Relaxed structures from a DFT study of these cases:
- interstitial N in Al5Mo (R-3c)
- interstitial N next to a vacancy of Al in Al5Mo (R-3c)
- interstitial N next to a vacancy of Mo in Al5Mo (R-3c)

They can include metastable forms and reference structures, such as a clean host or a free molecule. Learned potentials proposed many of the starting structures, and made any amorphous part.

A periodic cell (Al160Mo32N), relaxed in r2SCAN:
193
Lattice="-9.8072 5.6622 8.7385 9.8072 5.6622 8.7385 0 11.3244 -8.7385" pbc="T T T"
Mo 0 11.324 -8.722
Al -0.843 9.963 -6.523
Al 1.601 11.275 -6.523
Al -0.758 12.735 -6.523
Mo -0.001 5.66 -4.368
Al -0.003 8.505 -4.422
Al -2.44 12.737 -4.422
Al 2.443 12.731 -4.422
Al 0 11.324 -4.173
Al 0.762 7.025 -2.172
Al -1.615 8.527 -2.185
Al 0.932 9.71 -2.185
Al -1.864 11.324 -2.185
N 0 11.324 -2.185
Al 3.23 11.324 -2.185
Al -4.104 12.814 -2.172
Al 0.932 12.939 -2.185
Al -1.615 14.122 -2.185
Al 3.342 14.134 -2.172
Al 0 11.324 -0.196
Al -0.003 2.825 -0.056
Al -2.451 7.067 -0.058
Al 2.456 7.075 -0.063
Al -4.909 11.322 -0.063
Al 4.913 11.33 -0.058
Al -7.359 15.577 -0.056
Al -2.462 15.576 -0.058
Al 2.452 15.577 -0.063
Al 7.362 15.572 -0.056
Mo 0.005 8.434 0.027
Mo -2.506 12.765 0.027
Mo 2.501 12.774 0.027
Al -0.002 5.646 0.065
Al -2.44 9.912 0.052
Al 2.443 9.917 0.052
Al -0.003 14.144 0.052
Al -4.916 14.166 0.065
Al 4.919 14.161 0.065
Al -3.289 2.873 2.192
Al 1.615 2.878 2.186
Al -0.848 4.21 2.181
Al 4.063 4.203 2.186
Al -3.227 5.662 2.185
Al 1.679 5.662 2.185
Al -5.747 7.122 2.186
Al -0.848 7.114 2.188
Al 4.063 7.121 2.183
Al 1.615 8.446 2.184
Al 6.513 8.449 2.186
Al -3.289 8.451 2.177
Al -5.671 9.907 2.183
Al -0.758 9.914 2.154
Al 4.133 9.912 2.177
Al -8.199 11.366 2.186
Al -3.3 11.365 2.184
Al 1.601 11.374 2.154
Al 6.517 11.361 2.185
Al -5.743 12.702 2.185
Al -0.843 12.686 2.154
Al 4.07 12.695 2.188
Al 8.964 12.701 2.192
Al -8.122 14.149 2.186
Al 6.585 14.148 2.181
Al -3.222 14.164 2.188
Al 1.685 14.162 2.184
Al -5.737 15.616 2.181
Al -0.844 15.61 2.177
Al 4.064 15.61 2.185
Al 1.609 16.945 2.183
Al 6.507 16.946 2.186
Al -3.29 16.95 2.185
Al -5.674 18.399 2.192
Mo 0.005 2.891 4.342
Al -4.906 5.663 4.309
Al -0.002 5.678 4.305
Al 4.906 5.664 4.308
Al -7.355 9.906 4.308
Al -2.446 9.907 4.297
Al 2.451 9.915 4.297
Al 7.356 9.906 4.309
Al -4.889 14.15 4.305
Al 4.891 14.145 4.305
Al -0.004 14.152 4.297
Mo -7.306 15.537 4.342
Mo 7.301 15.546 4.342
Al -2.45 18.404 4.309
Al 2.449 18.403 4.308
Mo -4.905 2.833 4.371
Mo 4.906 2.831 4.371
Al 2.456 4.25 4.433
Al -2.451 4.258 4.427
Mo -2.458 7.084 4.369
Mo 2.456 7.084 4.369
Al -4.904 8.493 4.428
Al -0.003 8.5 4.425
Al 4.904 8.493 4.428
Mo -4.9 11.317 4.369
Mo 0 11.324 4.353
Mo 4.902 11.316 4.369
Al -7.355 12.734 4.433
Al -2.445 12.739 4.425
Al 2.448 12.734 4.425
Al 7.345 12.735 4.427
Mo -2.443 15.574 4.369
Mo 2.444 15.572 4.369
Al -4.894 16.981 4.427
Al 0 16.987 4.428
Al 4.899 16.989 4.433
Al 0.762 4.299 6.541
Al 0.843 9.955 6.548
Al -1.607 11.279 6.548
Al 0.765 12.739 6.548
Al -6.465 14.177 6.541
Al 5.703 15.497 6.541
Al -4.139 4.253 6.556
Al 5.688 4.258 6.553
Al -6.515 5.707 6.555
Al -1.614 5.711 6.552
Al 3.3 5.715 6.554
Al 8.2 5.707 6.56
Al -8.964 7.032 6.56
Al -4.063 7.037 6.554
Al 5.75 7.04 6.555
Al 0.844 7.055 6.555
Al -6.586 8.487 6.555
Al -1.685 8.495 6.553
Al 3.222 8.499 6.552
Al 8.122 8.491 6.555
Al -8.964 9.932 6.553
Al -4.057 9.947 6.552
Al 5.744 9.949 6.554
Al -6.508 11.272 6.554
Al 3.293 11.28 6.553
Al 8.194 11.276 6.556
Al -4.12 12.729 6.555
Al 5.668 12.734 6.552
Al -1.608 14.198 6.553
Al 3.276 14.19 6.555
Al -4.055 15.529 6.552
Al 0.836 15.527 6.552
Al -1.681 16.987 6.554
Al 3.208 16.987 6.554
Al -4.055 18.445 6.556
Al 0.836 18.446 6.555
Al -1.608 19.775 6.555
Al 3.276 19.783 6.553
Al 0.765 21.234 6.56
Mo -4.905 5.671 8.739
Mo -0.001 5.664 8.737
Mo 4.907 5.669 8.739
Al -4.903 8.493 8.68
Al -0.002 8.497 8.68
Al 4.903 8.494 8.68
Mo -7.351 9.902 8.739
Mo -2.448 9.911 8.737
Mo 2.448 9.911 8.737
Mo 7.349 9.903 8.739
Al -2.448 12.74 8.68
Al 2.45 12.737 8.68
Mo -4.901 14.156 8.737
Mo 0 14.151 8.737
Mo 4.903 14.153 8.737
Al 0 16.986 8.68
Mo -2.443 18.4 8.739
Mo 2.444 18.401 8.739
Al -7.357 7.072 8.811
Al -2.451 7.08 8.799
Al 2.453 7.081 8.8
Al 7.361 7.08 8.811
Al -4.901 11.322 8.8
Al 0 11.324 8.797
Al 4.901 11.324 8.799
Al -2.45 15.569 8.799
Al 2.449 15.57 8.8
Al -0.004 19.822 8.811
Al -0.766 7.078 10.924
Al 4.136 7.079 10.925
Al -3.294 8.538 10.922
Al 1.609 8.538 10.923
Al -0.842 9.866 10.923
Al 4.06 9.865 10.922
Al -3.218 11.324 10.923
Al 1.684 11.324 10.923
Al -0.842 12.783 10.923
Al 1.609 14.111 10.923
Al -0.766 15.571 10.922
Al 0 11.324 13.05
Mo 0 8.498 13.109
Mo -2.448 12.737 13.109
Mo 2.448 12.738 13.109
Al -2.448 9.909 13.167
Al 2.45 9.912 13.167
Al -0.002 14.152 13.167

A periodic cell (Al159Mo32N), relaxed in r2SCAN:
192
Lattice="-9.8072 5.6622 8.7385 9.8072 5.6622 8.7385 0 11.3244 -8.7385" pbc="T T T"
Al -0.774 12.721 -6.553
Al 0.007 8.499 -4.48
Mo 0.005 5.659 -4.361
Mo -2.443 9.909 -4.378
Al -2.454 12.736 -4.438
Al 2.437 12.729 -4.447
Al -0.012 11.298 -4.338
Al -1.608 5.617 -2.186
Al 0.768 7.08 -2.194
Al -1.607 8.535 -2.196
Al 3.286 8.534 -2.189
Al 0.837 9.87 -2.199
Al -1.682 11.326 -2.197
Al 3.213 11.325 -2.193
Al -4.075 12.779 -2.183
Al 0.83 12.775 -2.198
Al 5.731 12.79 -2.201
Al -1.616 14.112 -2.189
Al 3.287 14.109 -2.193
Al -4.141 15.57 -2.184
Al 0.767 15.568 -2.185
Al 5.689 15.555 -2.185
Al 0 2.826 -0.064
Al -2.448 7.078 -0.065
Al 2.448 7.075 -0.065
Al -4.888 11.319 -0.068
Al 0 11.323 -0.068
Al 4.88 11.326 -0.058
Al -7.437 15.511 -0.084
Al -2.451 15.572 -0.059
Al 2.453 15.571 -0.065
Al 7.396 15.553 -0.083
Mo -0.004 0.082 -0.019
Mo -2.453 4.252 -0.001
Mo -4.894 8.484 -0.004
Mo 0 8.492 -0.007
Mo 4.893 8.491 0
Mo -7.22 12.681 0.009
Mo -2.44 12.739 -0.002
Mo 2.433 12.739 -0.005
Mo -4.906 16.984 -0.001
Mo 4.909 16.982 -0.002
Al 0.001 5.658 0.06
Al -2.449 9.907 0.057
Al 2.445 9.91 0.058
Mo 7.221 12.699 0.054
Al -4.895 14.156 0.059
Al -0.001 14.157 0.062
Al 4.893 14.156 0.057
Al -8.2 14.153 2.075
Al 8.987 15.52 2.058
Al -3.291 2.87 2.184
Al 1.608 2.861 2.177
Al -0.842 4.198 2.182
Al 4.058 4.202 2.181
Al -3.22 5.662 2.188
Al 1.681 5.658 2.186
Al -5.747 7.127 2.184
Al -0.842 7.119 2.183
Al 4.057 7.118 2.188
Al 1.609 8.448 2.183
Al 6.501 8.444 2.196
Al -3.293 8.45 2.185
Al -5.674 9.922 2.18
Al -0.766 9.91 2.182
Al 4.123 9.906 2.189
Al -8.182 11.394 2.187
Al -3.285 11.366 2.184
Al 1.612 11.368 2.185
Al 6.502 11.36 2.21
Al -5.726 12.709 2.197
Al -0.836 12.699 2.184
Al 4.085 12.702 2.173
Al -3.215 14.159 2.184
Al 1.695 14.151 2.179
Al 6.598 14.154 2.179
Al -5.783 15.594 2.161
Al -0.835 15.624 2.196
Al 4.077 15.609 2.182
Al -8.222 16.912 2.16
Al -3.303 16.946 2.196
Al 1.613 16.94 2.194
Al 6.546 16.926 2.17
Al -5.684 18.394 2.18
Al -0.767 18.4 2.201
Al 4.147 18.389 2.189
Al -4.909 5.664 4.309
Al -0.003 5.661 4.309
Al 4.905 5.659 4.308
Al -7.351 9.915 4.301
Al -2.45 9.908 4.309
Al 2.449 9.907 4.311
Al 7.363 9.904 4.309
Al 4.916 14.147 4.296
Al -4.905 14.165 4.299
Al 0.012 14.153 4.3
Mo 2.494 15.55 4.345
Al -2.447 18.415 4.343
Al 2.458 18.401 4.311
Mo -4.895 2.837 4.367
Mo -0.003 2.832 4.365
Mo 4.886 2.838 4.354
Al -2.454 4.247 4.432
Al 2.447 4.243 4.427
Mo -7.35 7.088 4.365
Mo -2.45 7.081 4.371
Mo 2.447 7.078 4.371
Mo 7.352 7.092 4.366
Al -4.903 8.497 4.43
Al -0.001 8.493 4.433
Al 4.898 8.491 4.435
Mo -4.896 11.324 4.372
Mo 0 11.322 4.372
Mo 4.9 11.314 4.376
Al -2.451 12.738 4.428
Al 2.462 12.737 4.427
Al 7.376 12.741 4.425
Al -7.366 12.764 4.415
Mo -7.355 15.569 4.362
Mo -2.455 15.559 4.367
Al -4.917 16.984 4.42
Al 4.923 16.983 4.427
Al 0.038 17.002 4.452
Al -8.965 7.051 6.541
Al -6.519 11.288 6.546
Al -4.139 12.746 6.55
Al 5.681 12.736 6.548
Al -1.602 14.191 6.543
Al 3.314 14.196 6.54
Al 0.883 15.511 6.525
Al 5.75 15.529 6.541
Al -1.757 16.917 6.534
Al 3.215 16.984 6.536
Al -6.531 5.695 6.565
Al -1.612 5.705 6.558
Al 3.301 5.7 6.551
Al -4.066 7.031 6.555
Al 0.843 7.032 6.558
Al 5.749 7.029 6.554
Al -6.587 8.493 6.552
Al -1.686 8.491 6.561
Al 3.218 8.49 6.559
Al 8.13 8.483 6.557
Al -8.965 9.95 6.551
Al 5.751 9.945 6.554
Al -4.063 9.955 6.558
Al 0.84 9.953 6.56
Al -1.61 11.283 6.555
Al 3.295 11.281 6.558
Al 0.769 12.748 6.552
Al -4.086 15.534 6.555
Al 0.832 18.479 6.62
Al -1.543 19.702 6.621
Al 3.287 19.76 6.557
Al 0.75 21.238 6.577
N -0.799 18.183 7.556
Mo 0.002 5.666 8.744
Al -4.906 8.49 8.677
Al 0.001 8.495 8.685
Al 4.907 8.491 8.677
Mo -7.353 9.914 8.735
Mo -2.45 9.913 8.744
Mo 2.452 9.913 8.742
Al -2.458 12.743 8.677
Al 2.452 12.748 8.674
Mo -0.006 14.194 8.728
Al 0.112 17.024 8.722
Al -7.36 7.065 8.798
Al -2.454 7.076 8.811
Al 2.456 7.075 8.807
Al 7.359 7.077 8.797
Al -4.904 11.327 8.804
Al 0 11.336 8.805
Al 4.906 11.324 8.803
Al -2.495 15.547 8.821
Al 2.481 15.569 8.79
Al -3.294 8.534 10.933
Al 1.616 8.538 10.93
Al -0.842 9.874 10.932
Al 4.061 9.864 10.927
Al -3.214 11.32 10.935
Al 1.685 11.331 10.929
Al -0.842 12.811 10.92
Al 1.605 14.134 10.92
Al -0.777 15.627 10.906
Al -0.806 18.401 10.88
Al -0.002 11.335 13.043
Mo 0.011 8.512 13.111
Al -2.447 9.897 13.194
Al 2.442 9.916 13.184
Al -0.003 14.171 13.164
Al -1.611 11.365 15.29

A periodic cell (Al159Mo32N), relaxed in r2SCAN:
192
Lattice="-9.8072 5.6622 8.7385 9.8072 5.6622 8.7385 0 11.3244 -8.7385" pbc="T T T"
N 0 8.493 -6.354
Al 0 8.493 -4.498
Al -2.465 12.746 -4.437
Al 2.452 12.743 -4.44
Al -0.01 11.307 -4.336
Al 0.762 7.077 -2.223
Al -1.608 8.542 -2.223
Al 0.846 9.861 -2.223
Al -1.688 11.332 -2.193
Al 3.22 11.331 -2.189
Al -4.076 12.776 -2.179
Al 0.838 12.769 -2.201
Al 5.714 12.777 -2.198
Al -6.505 14.109 -2.174
Al -1.614 14.113 -2.188
Al 3.279 14.118 -2.191
Al 0.766 15.57 -2.181
Al 5.684 15.554 -2.167
Al 0.002 2.858 -0.067
Al -2.449 7.083 -0.076
Al 2.446 7.077 -0.076
Al -4.881 11.31 -0.067
Al 0.003 11.32 -0.076
Al 4.88 11.312 -0.067
Al -7.438 15.536 -0.073
Al 7.427 15.517 -0.073
Al -2.45 15.57 -0.061
Al 2.453 15.572 -0.06
Mo 0.002 0.169 -0.034
Mo -2.461 4.262 0
Mo 0 8.493 -0.023
Mo 4.895 8.478 0
Mo -7.21 12.653 -0.034
Mo -2.434 12.74 0
Mo 2.432 12.742 -0.003
Mo 7.208 12.657 -0.034
Mo -4.908 16.985 0.003
Mo 4.907 16.984 0.003
Al 0.003 5.669 0.055
Al -2.447 9.903 0.055
Al 2.444 9.908 0.055
Al 4.887 14.147 0.055
Al -4.898 14.153 0.069
Al 0 14.155 0.063
Al -8.03 14.135 2.064
Al 8.937 15.705 2.064
Al -0.775 1.454 2.185
Al -3.3 2.884 2.187
Al 1.605 2.867 2.175
Al -0.847 4.224 2.186
Al 4.059 4.202 2.185
Al -3.225 5.672 2.187
Al 1.683 5.662 2.184
Al -5.746 7.124 2.185
Al -0.843 7.123 2.177
Al 4.056 7.111 2.187
Al 1.608 8.449 2.177
Al 6.508 8.44 2.187
Al -3.293 8.452 2.184
Al -5.675 9.916 2.175
Al -0.765 9.908 2.177
Al 4.121 9.894 2.186
Al 6.484 11.342 2.185
Al -3.274 11.362 2.186
Al 1.61 11.366 2.184
Al -5.709 12.685 2.185
Al -0.831 12.697 2.187
Al 4.07 12.696 2.175
Al -3.208 14.156 2.187
Al 1.687 14.154 2.185
Al 6.586 14.156 2.163
Al -5.745 15.621 2.181
Al -0.834 15.619 2.193
Al 4.069 15.61 2.188
Al -8.196 16.945 2.163
Al -3.289 16.945 2.188
Al 1.611 16.942 2.193
Al 6.507 16.941 2.181
Al -5.678 18.398 2.188
Al -0.768 18.401 2.204
Al -4.911 5.664 4.312
Al -0.001 5.667 4.311
Al 4.906 5.655 4.312
Al -7.353 9.907 4.299
Al -2.448 9.907 4.311
Al 2.448 9.906 4.311
Al 7.357 9.895 4.301
Al -4.892 14.164 4.301
Al 0.005 14.161 4.312
Al 4.901 14.154 4.299
Al -2.452 18.406 4.319
Al 2.449 18.4 4.319
Mo -4.908 2.842 4.371
Mo -0.003 2.84 4.369
Mo 4.897 2.84 4.366
Al 2.447 4.249 4.429
Al -2.457 4.253 4.435
Mo -7.344 7.079 4.366
Mo -2.446 7.082 4.371
Mo 2.445 7.08 4.371
Mo 7.348 7.069 4.371
Al -4.9 8.496 4.429
Al 0 8.493 4.431
Al 4.901 8.486 4.435
Mo -4.894 11.322 4.369
Mo 0.001 11.318 4.371
Mo 4.897 11.318 4.369
Al -2.444 12.741 4.435
Al 2.453 12.735 4.429
Al 7.375 12.74 4.402
Al -7.365 12.757 4.402
Mo -7.291 15.604 4.389
Mo -2.44 15.569 4.371
Mo 2.447 15.561 4.366
Mo 7.295 15.61 4.389
Al -4.9 16.985 4.431
Al 4.903 16.991 4.431
Mo 0 19.818 4.405
Al 0.013 17.003 4.467
Al -8.955 7.065 6.54
Al -6.576 8.504 6.548
Al -8.959 9.948 6.549
Al -6.523 11.292 6.537
Al 8.193 11.274 6.546
Al 5.685 12.743 6.537
Al -6.504 14.198 6.546
Al 3.297 14.183 6.548
Al 5.739 15.525 6.549
Al 3.241 16.963 6.54
Al -4.141 4.248 6.558
Al -6.534 5.702 6.571
Al -1.611 5.707 6.558
Al 3.298 5.703 6.555
Al 8.196 5.714 6.564
Al -4.065 7.032 6.555
Al 0.844 7.035 6.559
Al 5.747 7.03 6.558
Al -1.685 8.492 6.559
Al 3.219 8.491 6.558
Al 8.137 8.484 6.559
Al 5.748 9.948 6.551
Al -4.061 9.954 6.558
Al 0.841 9.953 6.559
Al -1.608 11.282 6.558
Al 3.295 11.28 6.558
Al -4.134 12.744 6.551
Al 0.767 12.745 6.555
Al -1.606 14.202 6.558
Al -4.061 15.544 6.559
Al 0.85 15.548 6.571
Al -1.691 16.981 6.564
Al 0.858 18.487 6.632
Al -1.582 19.74 6.632
Al 0.723 21.227 6.632
Mo 0 5.669 8.746
Al -4.903 8.492 8.678
Al 0 8.493 8.685
Al 4.904 8.495 8.677
Mo -7.343 9.925 8.736
Mo -2.446 9.906 8.746
Mo 2.446 9.905 8.746
Al -2.454 12.739 8.677
Al 2.451 12.74 8.678
Mo 4.911 14.137 8.736
Mo 0.001 14.16 8.741
Al 0.011 17.076 8.665
Al -7.354 7.096 8.793
Al -2.453 7.078 8.806
Al 2.452 7.077 8.806
Al 7.354 7.084 8.807
Al -4.904 11.325 8.801
Al 0.001 11.325 8.806
Al 4.904 11.324 8.801
Al -2.457 15.567 8.807
Al 2.467 15.561 8.793
Al -0.906 18.289 10.802
Al 4.132 7.081 10.926
Al -3.296 8.536 10.932
Al 1.611 8.537 10.942
Al -0.843 9.867 10.942
Al 4.053 9.871 10.932
Al -3.219 11.315 10.932
Al 1.685 11.326 10.932
Al -0.843 12.778 10.926
Al 1.61 14.121 10.926
Al -0.762 15.567 10.919
Al 1.61 17.028 10.901
Al 0.003 11.323 13.058
Mo -0.004 16.914 13.128
Al -2.444 9.889 13.206
Al 2.431 9.912 13.206
Al -0.003 14.153 13.17

A periodic cell (Al159Mo32N), relaxed in r2SCAN:
192
Lattice="-9.8072 5.6622 8.7385 9.8072 5.6622 8.7385 0 11.3244 -8.7385" pbc="T T T"
Al 1.575 11.275 -6.522
Al -0.777 12.732 -6.549
Mo 0 5.668 -4.371
Al 0 8.518 -4.435
Al -2.454 12.665 -4.395
Al 2.425 12.72 -4.434
Al -0.096 11.3 -4.23
Al 0.832 4.305 -2.181
Al -1.617 5.652 -2.186
Al 0.741 7.115 -2.191
Al 3.294 8.549 -2.186
Al -1.582 8.738 -2.204
Al 0.89 9.889 -2.206
Al -3.963 9.956 -2.189
Al 3.209 11.339 -2.189
Al -4.025 12.749 -2.186
Al 0.797 12.739 -2.195
Al 5.739 12.783 -2.187
Al -1.619 13.958 -2.223
Al -6.495 14.101 -2.182
Al 3.266 14.095 -2.195
Al -4.12 15.545 -2.189
N -0.694 12.83 -1.02
Al -0.002 2.835 -0.061
Al -2.444 7.128 -0.092
Al 2.444 7.088 -0.068
Al -4.899 11.344 -0.056
Al -0.03 11.297 -0.097
Al 4.912 11.325 -0.065
Al -7.36 15.573 -0.062
Al -2.47 15.571 -0.066
Al 2.464 15.559 -0.072
Al 7.353 15.571 -0.076
Mo -0.001 0.002 0
Mo -2.452 4.252 0
Mo 2.448 4.25 -0.001
Mo -4.907 8.509 -0.001
Mo -0.009 8.535 -0.003
Mo 4.905 8.492 0.001
Mo 2.518 12.744 0.028
Mo -0.006 16.942 -0.013
Al -0.007 5.679 0.057
Al 2.458 9.925 0.055
Al -2.474 9.956 0.059
Mo -2.54 12.769 0.111
Al -4.919 14.153 0.065
Al 0.078 14.171 0.118
Al 4.904 14.157 0.056
Al -3.281 2.863 2.198
Al 1.604 2.872 2.181
Al -0.844 4.208 2.177
Al -3.211 5.669 2.18
Al 1.682 5.667 2.181
Al -5.74 7.126 2.184
Al -0.846 7.14 2.176
Al 4.056 7.128 2.183
Al -3.293 8.461 2.177
Al 1.604 8.467 2.18
Al 6.512 8.454 2.188
Al -5.684 9.913 2.191
Al -0.787 9.938 2.186
Al 4.131 9.921 2.18
Al -8.197 11.37 2.185
Al -3.318 11.366 2.221
Al 1.586 11.376 2.166
Al 6.522 11.37 2.191
Al -5.731 12.703 2.182
Al -0.849 12.703 2.244
Al 4.079 12.699 2.194
Al 8.966 12.709 2.186
Al -8.124 14.149 2.182
Al 6.58 14.149 2.17
Al -3.245 14.168 2.211
Al 1.717 14.152 2.214
Al -5.751 15.615 2.184
Al -0.855 15.588 2.188
Al 4.074 15.608 2.183
Al 8.963 15.61 2.175
Al -3.295 16.946 2.188
Al 1.606 16.927 2.18
Al 6.506 16.946 2.163
Al -5.681 18.39 2.193
Al -0.761 18.386 2.177
Al -4.9 5.66 4.303
Al -0.011 5.666 4.291
Al 4.901 5.665 4.302
Al -7.36 9.912 4.312
Al -2.453 9.905 4.318
Al 2.453 9.918 4.302
Al 7.357 9.921 4.311
Al -4.913 14.152 4.313
Al 0.012 14.161 4.321
Al 4.911 14.167 4.308
Mo 7.323 15.531 4.289
Mo -7.314 15.551 4.347
Al -2.449 18.399 4.305
Al 2.455 18.397 4.306
Mo -0.005 2.835 4.352
Al -2.457 4.225 4.431
Al 2.452 4.245 4.417
Mo -2.455 7.092 4.361
Mo 2.448 7.084 4.364
Mo 7.354 7.08 4.369
Al -4.908 8.493 4.434
Al -0.002 8.499 4.431
Al 4.902 8.501 4.431
Mo -4.912 11.318 4.385
Mo 0.004 11.324 4.385
Mo 4.905 11.322 4.371
Al -7.357 12.744 4.435
Al 2.465 12.742 4.445
Al 7.369 12.766 4.446
Mo -2.447 15.571 4.376
Mo 2.452 15.577 4.374
Al -4.9 16.985 4.433
Al 0.004 16.986 4.428
Al 4.91 16.978 4.427
Al -2.461 12.74 4.462
Al 0.775 4.25 6.517
Al 5.662 4.244 6.548
Al -1.622 5.669 6.538
Al 3.285 5.698 6.544
Al 0.831 7.026 6.549
Al 5.745 7.038 6.549
Al 5.69 12.776 6.548
Al 0.848 18.444 6.549
Al -1.609 19.774 6.549
Al -6.506 5.698 6.551
Al 8.197 5.71 6.55
Al -8.965 7.034 6.555
Al -4.062 7.023 6.551
Al -6.594 8.491 6.557
Al -1.687 8.477 6.556
Al 3.216 8.49 6.553
Al 8.122 8.507 6.552
Al -4.064 9.945 6.561
Al 0.848 9.951 6.556
Al 5.748 9.967 6.555
Al -6.523 11.285 6.559
Al -1.606 11.274 6.565
Al 3.306 11.288 6.559
Al -4.144 12.737 6.565
Al 0.777 12.744 6.561
Al -1.605 14.202 6.562
Al 3.33 14.227 6.552
Al -4.064 15.53 6.552
Al 0.853 15.533 6.56
Al -1.681 16.987 6.553
Al 3.243 16.99 6.554
Mo -4.906 5.662 8.74
Mo 4.898 5.667 8.727
Al -4.907 8.484 8.676
Al -0.001 8.486 8.674
Al 4.906 8.498 8.673
Mo -2.451 9.902 8.74
Mo 2.452 9.908 8.737
Al -2.452 12.739 8.682
Al 2.459 12.751 8.673
Mo 0 14.154 8.741
Al 0.001 16.987 8.677
Mo -2.448 18.399 8.734
Mo 2.437 18.401 8.739
Al -7.361 7.067 8.808
Al -2.451 7.062 8.793
Al 2.449 7.068 8.797
Al 7.355 7.085 8.798
Al -4.908 11.322 8.805
Al 0.004 11.324 8.804
Al 4.916 11.339 8.8
Al -2.451 15.573 8.803
Al 2.458 15.58 8.8
Al 0 19.816 8.798
Al 4.132 7.074 10.917
Al -3.294 8.528 10.92
Al 1.614 8.533 10.921
Al -5.747 9.861 10.92
Al -0.841 9.858 10.921
Al 4.068 9.868 10.915
Al -3.218 11.323 10.923
Al 1.688 11.326 10.921
Al -0.841 12.785 10.926
Al 1.611 14.114 10.923
Al -0.765 15.574 10.924
Al 0.001 11.322 13.045
Mo -4.899 8.495 13.103
Mo -0.001 8.493 13.104
Mo 4.886 8.498 13.091
Mo 2.451 12.739 13.107
Al -2.453 9.907 13.166
Al 2.454 9.902 13.169
Al 0.001 14.158 13.172
Al 0.77 9.907 15.29
